DFT-HSE06 predicts that interstitial vanadium diffusion in CaF2 (Fm-3m, cubic) (path: the lowest for long-range travel, charge +2) (remark: depends on the cell's size; the supercell may bias an open shell's anisotropy; not checked against measurements) has a slope of the migration barrier with tensile biaxial strain in the (001) plane (minimum over orientations) of -134 meV/%, a slope of the migration barrier with tensile biaxial strain in the (001) plane (maximum over orientations) of -59 meV/%, a slope of the migration barrier with tensile strain under uniaxial stress along [110] (minimum over orientations) of -125 meV/% and a slope of the migration barrier with tensile strain under uniaxial stress along [110] (maximum over orientations) of 63 meV/%.